First-principles data

crystal, case, functional, remark, shift of the onset of the O K-edge absorption (relative to the same atom without the defect) [eV], shift of the centroid of the O K-edge absorption (relative to the same atom without the defect) [eV]
a-InGaZnO4 cooled at a rate of 270 × 10¹² K/s, "O atom (of a hydroxyl; neighbours Ga at 1.87 Å (which has 4 O), In at 2.14 Å (6 O); H at 1.022 Å; 1.02 Å from the defect) at interstitial H (charge +1; as a hydroxyl; nearest metals Ga at 2.3 Å, Zn at 2.5 Å, Zn at 2.7 Å, In at 2.8 Å and In at 3.5 Å)", LAK with a full core hole on r2SCAN geometries, such values missed their lab check; a learned potential made the glass; includes a lasting rearrangement of the glass, 1.62, 1.23